At the r²SCAN level, hafnium interstitial in amorphous Ti35Al15N50 (atom relaxed after insertion at the largest voids, unweighted mean over sites) (remark: this method missed its lab check; a learned potential made the glass; other atoms move most in some hops; single hops understate the barrier to diffusion) shows a lowest hopping barrier (single jump) of 2.12 eV. At the r2SCAN+rVV10 level, the reaction Al(CH3)2* → AlCH3* + CH3* (decomposition of an adsorbed fragment; the group's CH3 moves to a surface Si atom that is three or more bonds from its site, and its Al atom bonds to a surface Si atom that is two bonds from its site) at the two atoms of one dimer (Si-Al(CH3)2 and Si-CH3) on otherwise uncovered silicon (001) surface with 2×1 periodicity (slab model with a 2.36 nm² lateral cell) (remark: the reference surface relaxed to a lower form) shows a zero-point correction to the activation barrier of -0.01 eV. At the r²SCAN level, a substitutional silicon defect (Si_C) near the SiO2-on-SiC interface (4H polytype, (1-100) plane) (a-SiO2 side, 0.2 Å from interface 2, local coordination 1 O + 3 Si) (remark: one site in one model; the same calculation in HSE06 missed its lab check) shows a disproportionation energy U_eff for 2 D^q → D^(q+1) + D^(q−1), q = -1 of 0.42 eV. At the r2SCAN+rVV10 level, a neutral Te atom on Ge's site in clean Ge(001)-2×1 with −3.0% in-plane biaxial strain (slab model with a 1.20 nm² lateral cell) (remark: its electronic state is in doubt) shows a ⟨d(Te–host)⟩, layer 3, between dimer rows of 2.71 Å. According to HSE06, H_i near the a-Al2O3/bixbyite In2O3(001) interface (2.1 Å into the bixbyite In2O3 from interface 1, bonded to 1 O at charge +1, bonded to 1 In at charge -1, Fermi level at the VBM of bixbyite In2O3, against H2 molecules) (remark: one site in one model; not converged with the cell's size; not checked against measurements) has a ΔHf (q = -1) of 4.74 eV. According to r²SCAN, diffusion of the interstitial C along the coincidence interface of Al3Sc(111) with N-terminated TiN(111) (periodic interface cell with 1:4 surface cells, 0° between the lattices, TiN strain -3.4% × -3.4%) (remark: this method missed its lab check; an idealized interface) has a segregation energy relative to the same defect in bulk Al3Sc (negative = favourable) of -0.12 eV. At the r²SCAN level, N-doped ZnTe (F-43m, 6.25% of Te sites substituted, 1.1×10²¹ cm⁻³) (regular array of uncharged dopant atoms, r2SCAN+rVV10-optimized cell of the undoped host, spin-orbit effects omitted) (remark: not checked against measurements) shows a calculated band gap Eg of the undoped host of 1.860 eV. According to rev-vdW-DF2, the reaction Al(CH3)3Cl* + Rh(CO)2* → Al(CH3)2Cl* + Rh(CH3)(CO)2* on Rh(100) (remark: this method missed its lab check; the path may rise further; a lower minimum lies just before the saddle; only an estimate, as no saddle converged; further bonds break past the saddle) has an activation barrier with respect to the separately adsorbed reactants of 0.32 eV. At the PBEsol level, interstitial S in 3C-SiC in F-43m (in the lowest form on its migration path) (remark: depends on the cell's size; not checked against measurements) shows a relaxation volume ΔV_rel of the 0 charge state of 17.5 Å^3. According to r2SCAN+rVV10//rev-vdW-DF2, the reaction CH2CH(O)CCH* → CHCCH(CH)O* + H* on Ir(100) (remark: not checked against measurements) has a reaction energy with each species adsorbed separately of -0.25 eV. At the LAK on r2SCAN+rVV10 geometries level, 2H-WSe2 (P63/mmc) with Br on 1% of the Se sites (3.2×10²⁰ cm⁻³) (bulk layered crystal, periodic array of neutral dopants, at the undoped r2SCAN+rVV10 lattice, no spin-orbit coupling) (remark: not checked against measurements) shows a doping-induced energy shift of the bottom level of the split CB edge manifold of -0.064 eV, a spectral weight of the lowest level of the split conduction band edge of 76 %, an E(2nd-lowest split CBM level, doped) − E_CBM(undoped) of 0.006 eV and a spectral weight of the second-lowest CBM-derived level of 14 %. According to r2SCAN+rVV10, partially Br-substituted Ge(100)-(2×1):H (one H per dimer atom, 6.3 H nm⁻² exchanged for Br) (periodic surface cell, 1.28 nm² in area) (remark: this method missed its lab check on level shifts) has a shift of the vacuum level from the unmodified surface, relative to the potential deep in the slab of 1.25 eV. At the r2SCAN+rVV10 on r2SCAN geometries level, the recoil ejection of B from the surface of freestanding monolayer h-BN (50° off-normal (outward) kick at a random open azimuth on the outermost B atom, 3-fold B-N bonded to the surface, 4.06 nm² surface cell at 0 K) (remark: not checked against measurements) shows a frozen-geometry removal energy E_rem of neutral B of 16.97 eV. According to r²SCAN, InAs (F-43m) with N on 6.25% of the As sites (1.1×10²¹ cm⁻³) (periodic array of neutral dopants, at the undoped r2SCAN+rVV10 lattice, no spin-orbit coupling) (remark: not checked against measurements; the doped cell's gap is inverted; the doped cell is a semimetal) has a doping-induced energy shift of the bottom level of the split CB edge manifold of -0.504 eV, a spectral weight of the lowest level of the split conduction band edge of 84 %, an E(2nd-lowest split CBM level, doped) − E_CBM(undoped) of 1.750 eV and a spectral weight of the second-lowest CBM-derived level of 10 %. At the DD-RSH-CAM level, substitutional Pt on the Ga site in Ga3AlP4 in #215 (atomically ordered alloy) shows a distance between Pt and its nearest neighbor P in the -2 charge state of 2.33 Å, an off-centre displacement of the Pt atom at charge -2 of 0.01 Å, a distance between Pt and its nearest neighbor P in the -3 charge state of 2.31 Å and an off-centre displacement of the Pt atom at charge -3 of 0.01 Å. According to r2SCAN ΔSCF on r2SCAN+rVV10 geometries, a surface Al atom (bonded to 3 O, and to O of the adsorbate; 0.5 Å above the adsorbate-free surface's top heavy atom) beside intact adsorbed HCHO on bare α-Al2O3 (0001) substrate (surface concentration Γ = 0.73 nm⁻²) has an aluminum 2p3/2 core-electron binding energy shift (ΔCEBE) from the same level in the substrate of -0.19 eV, an initial-state contribution to the substrate-referenced aluminum 2p3/2 binding-energy shift of -0.69 eV and a final-state contribution to the Al 2p3/2 core-level shift relative to the substrate peak of 0.50 eV. At the r2SCAN+rVV10 with HSE06 band edges level, substitutional Li on the As site in monoclinic diarsenic triselenide (4e Wyckoff site, 3 Se neighbours, mean distance 2.42 Å) shows a (+2/0) charge transition level above the VBM of 0.49 eV, a (+2/0) charge transition level below the CBM of 1.51 eV, a (0/-2) charge transition level above the VBM of 1.08 eV and a (0/-2) charge transition level below the CBM of 0.92 eV. At the r²SCAN level, vacancy-mediated Ga diffusion on the Ca sublattice in fluorite calcium difluoride (path: the lowest for long-range travel, charge -1) (remark: a rival form or path lies close; not checked against measurements) shows a lowest principal value of the elastic dipole difference, saddle point minus orientation-averaged ground state (positive = expansive) of -5.8 eV, a second-largest eigenvalue of the migration dipole tensor P_sad − ⟨Pgs⟩, ground state averaged over its orientations, positive sign for dilation of 4.7 eV and a max. principal value of the migration dipole tensor, transition state minus orientational average of the ground state (> 0 for expansion) of 14.6 eV. At the r²SCAN level, interstitial Zr in rutile SnO2 in P42/mnm (in the lowest form on its migration path) (remark: not checked against measurements) shows a lowest eigenvalue of the elastic dipole tensor in charge state +4, with the Fermi level at the VBM (positive for lattice expansion) of 14.8 eV, an intermediate principal double-force moment of the defect (elastic dipole, positive = expansive), charge +4, Fermi level at the top of the valence band of 20.3 eV and a highest principal component of the elastic dipole tensor, P_max (charge state +4, Fermi level at the valence band maximum, positive for expansion of the host) of 29.9 eV. At the r2SCAN with semicore states level, an O atom (bonded to 2 In and 2 Zn at 1.94 to 2.10 Å) in amorphous indium zinc oxide with an atomic In:Zn ratio of 1:1 (undefected host, quenched structure no. 6) (remark: such values missed their lab check; a learned potential made the glass) shows a ¹⁷O NMR quadrupolar coupling parameter C_Q of -2.06 MHz. According to HSE06 ΔSCF on r2SCAN geometries, the metal atom (of those within 4 Å) whose 1s level changes most at interstitial H (charge +1) in amorphous indium gallium zinc oxide with an atomic ratio of In:Ga:Zn = 3:2:1 (remark: not checked against measurements; a learned potential made the glass; without the cell's charged background, about 0.2 eV higher per unit of positive charge; some sites include a lasting rearrangement of the glass) has an average Ga 2p chemical shift at 16 gallium sites from the mean gallium binding energy in the defect-free film of 0.19 eV, a min. ΔBE(Ga 2p) (16 Ga sites, vs. mean Ga BE of the defect-free film) of -0.40 eV, a highest Ga 2p core-level shift among 16 Ga sites, relative to the mean Ga 2p binding energy of the defect-free film of 0.68 eV, a Ga 2p XPS binding-energy shift from the element's average in the defect-free film (mean over the 12 sites 4-fold coordinated by O) of 0.22 eV, a Ga 2p XPS binding-energy shift from the element's average in the defect-free film (mean over the 4 sites 5-fold coordinated by O) of 0.11 eV and an average In 3d chemical shift at 12 indium sites from the mean indium binding energy in the defect-free film of 0.23 eV. At the r2SCAN+rVV10 level, a S monomer on Ru(10-10) (remark: not checked against measurements; the slab's magnetism may be an artefact) shows an adsorption energy referenced to the isolated gas-phase atom (negative if bound) of -6.194 eV. According to HSE06, Ta on Hf's site next to interstitial N in monoclinic HfO2 in P21/c (charge +1, spin 1/2, about C1 symmetry, nucleus: Hf with 6 O at 2.03 to 2.24 Å and 1 N at 2.20 Å, 2.2 Å from the atom with the most spin) (remark: hardly checked against measurements for such a metal; this charge is never the stable one; the isotropic part lacks core polarization) has a smallest-magnitude principal value of the ¹⁷⁷Hf hyperfine tensor of 4.99 MHz, a principal component of A(¹⁷⁷Hf) with the second-largest magnitude of 5.62 MHz and a largest-magnitude principal value of the ¹⁷⁷Hf hyperfine tensor of 9.42 MHz. At the PBEsol on r2SCAN geometries level, Ca diffusion via vacancies in molybdenum monocarbide in #187 (substituting for Mo, as a complex with a vacant Mo site) (remark: not checked against measurements; activation energies built on it missed their lab check) shows an Em in the (001) plane of 4.36 eV, an upper bound on the 3D migration barrier of 4.43 eV and a highest saddle-point energy for solute jumps, relative to the most stable solute–vacancy pair of 1.52 eV.